Calculated properties

## AlGaNAs (No. 17), neutral Ga-site vacancy (V(Ga)), 32-atom cell, from the pure elements
PET-MAD-S 1.6 (machine-learned potential) results
E_f: 1.03 eV

## Ru3NbTaTi (No. 99), neutral Nb antisite on the Ta site (Nb(Ta)), 24-atom cell, from the pure elements
MACE-MPA-0 (machine-learned potential) results
E_f: 0.34 eV